## Cu(P(CH3)3)(acac) adsorbed on Cu(111), acac: acetylacetonate
optB88-vdW//rev-vdW-DF2 results
remark: the same calculation in rev-vdW-DF2 missed its lab check on binding energies
harmonic free energy of adsorption at 10 Pa and 200 °C: -0.61 eV
harmonic free energy of adsorption at 10 Pa and 300 °C: -0.32 eV
harmonic free energy of adsorption at 10 Pa and 400 °C: -0.04 eV

## B20 PdGa, r2SCAN structure
r²SCAN with spin–orbit coupling + Boltzmann transport with a constant mean free path results
remark: the same calculation in r2SCAN missed its lab check
apparent Hall density at T = 295 K based on the magnitude of the average RH: 1.02 ×10²² cm⁻³
μH/λ at 295 K (mean free path λ in nm): 3.76 cm²/Vs

## gas-phase reaction HfF4(NMe3) → HfF4 + NMe3
PBE0-D3(BJ) results
remark: not checked against measurements
bond dissociation enthalpy at 298 K: 107.1 kJ mol⁻¹
ΔrS(298 K, 1 bar): 162 J/(mol K)

## GaSb (F-43m), Sc on Ga's site at the antiphase boundary on (110), charge 0
r²SCAN (VASP) results
scandium Bader net charge at the nearest site to the fault plane: 1.5 e
d_min(Sc–Ga) at the site closest to the fault plane: 2.660 Å
off-center displacement of Sc at the site closest to the fault plane: 0.17 Å
QTAIM charge of Sc at a site remote from the fault: 1.5 e
d_min(Sc–Sb) far from the fault: 2.812 Å
off-center displacement of Sc far from the fault: 0.01 Å

## platinum substituting for molybdenum next to one hydrogen adatom in free-standing monolayer 2H-MoS2
HSE06 results
remark: not checked against measurements
association energy (positive if bound) for neutral pair from neutral constituents: 2.25 eV

## cassiterite (SnO2), F-vacancy pair (F_O–V_Sn), charge -2, spin 1/2, about C1 symmetry, nucleus: Sn with 6 O at 1.93 to 2.12 Å, 2.1 Å from the atom with the most spin
PBEsol on HSE06 geometries results
remark: the isotropic part lacks core polarization
isotropic component of the tin-119 hyperfine tensor: 217 MHz
A_dip(¹¹⁹Sn) (A∥ = A_iso + 2A_dip): 4.86 MHz

## CH2CHCH/C54-TiSi2(111) (Si-terminated)
RPBE//rev-vdW-DF2 results
remark: the same calculation in rev-vdW-DF2 missed its lab check
formation energy referenced to gas-phase CH4 and H2: 3.82 eV

## a-InGaZnO (In:Ga:Zn = 1:1:2), Ga atom (neighbours O at 1.83, 1.83, 1.85 and 1.89 Å; nearest metal Ga at 2.87 Å; 2.71 Å from the defect) at interstitial H (charge 0; as H on metal; nearest metals Zn at 1.8 Å, Ga at 2.7 Å, Zn at 2.9 Å, In at 2.9 Å and In at 3.2 Å)
LAK on r²SCAN geometries results
remark: a learned potential made the glass; the structure isn't a minimum in HSE06; this form is never the stable one in HSE06
s-projected atomic spin population (PAW sphere): -0.002 electrons
p-orbital spin population in the atom's PAW sphere: -0.003 electrons
d component of the site-projected spin magnetisation (PAW sphere): 0.000 electrons